At the r²SCAN+rVV10 level, the (100) surface of YCoO3 (space group Pnma) (no spin) shows a surface energy γ of 2.05 J/m^2.